compound & symmetry & system & functional & remark & result \\
\hline
Ga$_4$PAs$_3$ & No. 6 & at 1.5 gigapascals & DFT-PBEsol & - & maximum first-shell As–neighbour separation r$_{max}$ 2.444 Å; change in cell volume -1.946 % \\
SrSn6N8 & Imm2 & - & DFT (r2SCAN) & - & harmonic average of the effective mass of holes over crystal directions 2.076 mₑ \\
Na6CSe & P-6m2 & - & DFT-PBE & doubtful: it includes the strain energy of another functional's geometry & heat of formation 0.12 eV per atom \\
InCu2BiSb2 & R3m & - & PET-OMat-S (machine-learned potential) & without LO-TO splitting & maximum zone-center phonon frequency (no LO-TO splitting) 154 cm-1 \\